Formula & System & Method & Remark & Initial-state indium 1s core-electron binding energy minus its mean value in the film without defects [eV] & Initial-state ΔBE(In 1s) vs. the same atom without the defect [eV] \\
\hline
amorphous In-Ga oxide (In:Ga = 3:1) & In atom (bonded to 5 O; 3.84 Å from the defect) at interstitial H (charge -1; as a hydroxyl; nearest metals In at 2.4 Å, Ga at 2.6 Å, In at 2.6 Å, In at 2.7 Å and In at 2.8 Å) & r²SCAN & not checked against measurements; a learned potential made the glass; it may ionize in a larger cell; metals trap two of the electrons, and in HSE06 such forms are almost never as stable as charge +1; without the cell's charged background, about 0.2 eV higher per unit of positive charge; with the core hole its sign may differ & -0.05 & 0.06 \\
amorphous In-Ga oxide (In:Ga = 1:5) & In atom (bonded to 6 O; 3.47 Å from the defect) at interstitial H (charge -1; as a hydroxyl; nearest metals Ga at 2.6 Å, Ga at 2.7 Å, Ga at 2.8 Å, Ga at 2.9 Å and Ga at 3.0 Å) & r²SCAN & not checked against measurements; a learned potential made the glass; metals trap two of the electrons, and in HSE06 such forms are almost never as stable as charge +1; includes a lasting rearrangement of the glass; without the cell's charged background, about 0.2 eV higher per unit of positive charge; with the core hole its sign may differ & 0.23 & 0.41 \\
amorphous oxide of In and Zn in the atomic ratio 2:1 & In atom (with a share of the trapped electrons; neighbours O at 2.13, 2.17, 2.19 and 2.33 Å; nearest metal In at 2.98 Å; 3.35 Å from the defect) at interstitial H (charge -1; as a hydroxyl; nearest metals In at 2.4 Å, In at 2.5 Å, Zn at 2.6 Å, In at 2.7 Å and In at 2.8 Å) & r²SCAN & not checked against measurements; a learned potential made the glass; it may ionize in a larger cell; metals trap two of the electrons, and in HSE06 such forms are almost never as stable as charge +1; includes a lasting rearrangement of the glass; without the cell's charged background, about 0.2 eV higher per unit of positive charge; with the core hole its sign may differ & 0.40 & 0.43 \\
amorphous oxide of In and Ga in the atomic ratio 2:1 & In atom (bonded to 6 O; to 7 O without the defect; 2.36 Å from the defect) at an O vacancy (charge 0; the missing O was bonded to 1 In and 2 Ga; nearest metals Ga at 1.7 Å, Ga at 2.0 Å, In at 2.4 Å, In at 2.9 Å and Ga at 3.7 Å) & r²SCAN & not checked against measurements; a learned potential made the glass; it may ionize in a larger cell; with the core hole its sign may differ & 0.14 & 0.10 \\